Simulation summary

alpha-quartz SiO2 (P3221), B on Si's site next to interstitial Cu, net spin 1 μB at charge -1 and 0 μB at charge -2, in a metastable form at charge -1 by HSE06 hybrid DFT (remark: it has rearranged away from the named sites; one charge is never the lowest (negative U)) -> mass-weighted displacement ΔQ between the charge states (-1/-2) 4.71 amu^½ Å, largest displacement of an atom between the charge states (-1/-2) 0.38 Å
interstitial H in amorphous In-Ga-Zn oxide (In:Ga:Zn = 1:1:4), 156-atom sample no. 2 by HISS + transition-state theory with r2SCAN prefactors (remark: a learned potential made the glass; the activation energy is too high, to judge by measurements) -> log10 of the defect's diffusivity in cm²/s (charge +1, at 100 °C) -19.7
ZnTe, point defect Ni_{Zn}, most favourable atomic arrangement for each defect charge by DD-r2SCAN (remark: not checked against measurements) -> lowest principal value of the elastic dipole (positive if it expands the crystal) (charge 0) -2.0 eV, middle principal value of the elastic dipole (positive if it expands the crystal) (charge 0) -2.0 eV, highest principal value of the elastic dipole (positive if it expands the crystal) (charge 0) 0.7 eV
V_O+NH defect near the interface of a-Al₂O₃ on β-Ga₂O₃(2̄01), 1.1 Å into the a-Al₂O₃ from interface 1 by HSE06 hybrid DFT (remark: one site in one model; the passivant doesn't stay bonded at the defect) -> net spin moment (charge state +3) 1 μB, largest Hirshfeld spin of one atom, on N (charge state +3) 0.58 μB
hydroxyl-terminated α-Al₂O₃(0001) (15.3 μ-OH/nm²), band of the symmetric C-H stretch of CH2 bonded to C and Si (one mode per cell) at the reacting site after the step O-H* + Si(nPr)Cl3 → O-Si(nPr)Cl2* + HCl, lateral cell size 1.4 nm² by DFT (PBEsol) (remark: not checked against measurements; the product may have lower forms; rough, from few k-points) -> infrared intensity (per cell, summed over both in-plane directions) 4.4 km/mol
zircon (ZrSiO₄), point defect La_{Zr}, charge 0, spin 1/2, about C1 symmetry, nucleus: Zr with 8 O at 2.05 to 2.31 Å, 2.11 Å from the atom with the most spin by r2SCAN on HSE06 geometries (remark: the defect's images may have set the spin's place; the isotropic part lacks core polarization; in a test radical the isotropic part was over 25% off the all-electron value) -> axial ⁹¹Zr hyperfine coupling b (A∥ = a + 2b) 0.42 MHz
reaction Ir(acac)(CO)2* → Ir(CH3C(O)CC(CH3)O)(CO)2* + H* on Ir(211) precovered with 5.5 H per nm², 1.82 nm² cell, acac: acetylacetonate by harmonic transition-state theory on r2SCAN+rVV10//rev-vdW-DF2 (remark: the same calculation in rev-vdW-DF2 missed its lab check on clean surfaces' barriers; the barrier may be far too high, as the path may not begin at the reactant's lowest pose; may be too fast, as any rise to the separated fragments isn't counted) -> log10 of the reaction probability per collision from the gas (300 °C, if the layer doesn't block it) 0.0
Cl_O in amorphous In-Ga-Zn-O (In:Ga:Zn = 5:1:6), at an O site with original bond lengths of 1.94, 1.97 and 2.03 Å (Zn–O) and 2.10 Å (In–O) by HSE06 hybrid DFT (remark: a learned potential made the glass; not checked against measurements; one site in one model; includes a lasting rearrangement of the glass) -> reaction energy of filling the O vacancy (negative if favourable) (from ½Cl2, charge +2 when empty and +1 when filled, Fermi level at the conduction band minimum) -1.54 eV
gaseous TiF4(OH2), name: aquatetrafluorotitanium by binary-encounter-Bethe (BEB) theory on G0W0 levels//ωB97X-D3(BJ) (remark: not checked against measurements) -> total electron-impact ionization cross section at 200 eV 9.45 Å², total electron-impact ionization cross section at 500 eV 6.26 Å², total electron-impact ionization cross section at 1000 eV 3.99 Å²
RuCl₂(CO)₃(ads) → RuCl(CO)₃(ads) + Cl(ads) on Ru(0001) at a Zn precoverage of 15.7 nm⁻², simulation cell of 1.02 nm² in the surface plane by optB88-vdW//rev-vdW-DF2 (remark: the same calculation in rev-vdW-DF2 missed its lab check on clean surfaces' barriers; it may split as it lands) -> activation barrier from the adsorbed reactant 0.14 eV
Al₄Sb₃As (P4̄3m), point defect Wᵢ, ordered alloy by r2SCAN+rVV10 with HSE06 band edges (remark: a lower state may be missing) -> zero phonon line (hole capture at charge 0) 0.79 eV, relaxation energy (hole capture at charge 0) 0.10 eV, emission width at 300 K (hole capture at charge 0) 0.17 eV
monoclinic HfO2 (P21/c), F on O's site next to Sc on Hf's site, charge +1, spin 1/2, on the O site with 3 Hf at a mean 2.08 Å, about C1 symmetry, nucleus: Hf with 7 O at 2.04 to 2.23 Å, 2.23 Å from the atom with the most spin by r2SCAN on HSE06 geometries (remark: the isotropic part lacks core polarization) -> isotropic ¹⁷⁷Hf hyperfine coupling a -14.0 MHz, axial ¹⁷⁷Hf hyperfine coupling b (A∥ = a + 2b) -0.54 MHz